DFT results

- amorphous InGaZnO4 of low density (4.75 g/cm³), In atom (neighbours O at 2.09, 2.10, 2.15, 2.19 and 2.23 Å; nearest metal Ga at 2.99 Å; 4.68 Å from the defect) at an O vacancy holding one H (charge 0; as H on metal; the missing O was bonded to 1 In, 1 Ga and 1 Zn; nearest metals Zn at 1.7 Å, Ga at 1.9 Å, In at 2.8 Å, Ga at 3.2 Å and Zn at 3.7 Å): LAK on r2SCAN geometries (remark: a learned potential made the glass; it may ionize in a larger cell; this form is never the stable one in HSE06) atomic s spin population ρ$_s$ in the PAW sphere 0.007 electrons, α minus β p-electron population in the atom's PAW sphere -0.001 electrons, d-orbital spin population in the atom's PAW sphere 0.000 electrons